Computed values

TASK gives V_O with added N near the a-Al2O3/a-InGaZnO4 interface (1.2 Å into the a-Al2O3 from interface 1) (remark: one site in one model; one charge is only metastable; the glass itself may hold the carrier; the passivant doesn't stay bonded at the defect; includes a wider rearrangement of the stack; an unsure charge correction; its depth differs with its charge; the same calculation in HSE06 missed its lab check) a defect level (+5/+4) above EV of a-InGaZnO4 of 0.05 eV and a defect level (+4/+3) above EV of a-InGaZnO4 of 0.10 eV. DFT-HSE06 predicts that C on O's site near the interface of amorphous SiO2 on amorphous InGaZnO4 (model 2) (3.7 Å into the amorphous InGaZnO4 from interface 1) (remark: one site in one model; one charge is only metastable; the glass itself may hold the carrier; includes a wider rearrangement of the stack; an unsure charge correction; this method missed its lab check) has a defect level (+6/+4) above EV of a-InGaZnO4 of 3.36 eV.